First-principles data

* NbPd5Zn in P4/mmm: DFT (PBEsol) bulk modulus 176 GPa
* TaVN2 in Pmm2: MACE-MPA-0 (machine-learned potential) bulk modulus 314 GPa
* Cd5ZnSeS3Te2 in Cm: Stillinger-Weber (force field) bulk modulus 57 GPa
* CdZn4Se4Te in Cm: PET-OMAD-S (machine-learned potential) bulk modulus 56 GPa
* LuSc3B8 in P6/mmm: DFT (PBEsol) bulk modulus 196 GPa
* Ni2AuIn in P4/mmm: SevenNet-l3i5 (machine-learned potential) bulk modulus 136 GPa
* ScAuZnAl in F-43m: PBEsol+SOC bulk modulus 115 GPa
* Rb3SeO4F in P-43m: SevenNet-0 (machine-learned potential) bulk modulus 24 GPa
* IrPTe in P2_13: PET-OMAD-S (machine-learned potential) bulk modulus 160 GPa
* GaAlAsSb in Pmc21: DFT (PBEsol) bulk modulus 60 GPa
* MgCdHgSe3 in P-4m2: DFT (PBEsol) bulk modulus 50 GPa
* CaLaAg4 in Imm2: PET-OMat-S (machine-learned potential) bulk modulus 52 GPa